DFT results

compound & space group & functional & remark & result \\
\hline
RbDyS2(11-20) (R-3m) on SrTiO3(110) (Pm-3m), coincidence cell 2 & - & r2SCAN+rVV10 with HSE06 band edges & 4f levels left out & valence offset (film less substrate) 1.70 eV; conduction offset (film less substrate) 1.50 eV \\
HfO2(001) (P42/nmc) on Ba2ZnSb2(010) (Ibam) & - & r2SCAN+rVV10 with HSE06 band edges & - & valence offset (film less substrate) -4.40 eV; conduction offset (film less substrate) 1.29 eV \\
La0.5Y0.5ScO3/K0.5Ag0.5NbO3, strained to SrTiO3 (001) & - & a dielectric-dependent hybrid+SOC & this method failed a lab check: barrier for electrons & electron barrier from the first layer into the second -3.21 eV \\
1L-HfSe2/1L-HfSSe & - & r2SCAN+rVV10 & - & binding energy 13.9 meV/Å²; spacing 3.44 Å; interface dipole 0.00335 eV \\
Li2Se(110) (Fm-3m) on Ga2O3(100) (C2/m) & - & r2SCAN+rVV10 with HSE06 band edges & - & valence offset (film less substrate) 2.49 eV; conduction offset (film less substrate) 2.00 eV \\
Co(100) (Fm-3m) on top of ZnSe(100) (F-43m) & - & r2SCAN+rVV10 & this method failed a lab check: work of separation & work of separation 1.90 J/m² \\
SrPd2Bi2 & P21/m, no. 11 & r2SCAN+rVV10 & - & density 9.50 g/cm³; energy above competing phases -15 meV/atom; cohesive energy 3.82 eV/atom; states at Fermi level 0.41 per eV per atom \\
Fe(100) (Im-3m) on top of Cr3C2(001) (Pnma) & - & r2SCAN+rVV10 & - & shortest distance across 2.12 Å \\
R-3m RbTmS2(10-14) on I-42d CuBSe2(110) & - & r2SCAN+rVV10 & - & work of separation 0.448 J/m²; shortest distance across 1.82 Å; interface dipole -1.33 eV \\
P4/mmm Sr2Nb5O9(001) on R-3m AgInO2(01-12) & - & r2SCAN+rVV10 & this method failed a lab check: work of separation & work of separation 1.36 J/m² \\
AlP(100) (F-43m) on top of La3TaO7(100) (Cmcm), coincidence cell 2 & - & r2SCAN+rVV10 & - & work of separation 2.45 J/m²; shortest distance across 1.84 Å \\
BaSrTi2O6(110) (I4mm) [perovskite (100)] on top of KZnF3(100) (Pm-3m) & - & r2SCAN+rVV10 & - & work of separation 2.07 J/m²; shortest distance across 1.95 Å; interface dipole -2.02 eV \\
Pt2Si(100) (I4/mmm) on top of Cu2ZnSnSe4(100) (I-4) & - & r2SCAN+rVV10 & this method failed a lab check: work of separation & work of separation 1.39 J/m² \\
CdRu on a HfO2 substrate & - & r2SCAN & a learned potential made the glass; this method failed a lab check: effective work function on HfO₂ & effective work function 3.74 eV \\
Gd2Mo3O12 & P-421m, no. 113 & HSE06 & - & calculated least direct gap 5.10 eV; calculated band gap with spin-orbit coupling 5.08 eV \\
bilayer CoTe & - & r2SCAN+rVV10 & this method failed a lab check: work of separation & work of separation 0.346 J/m² \\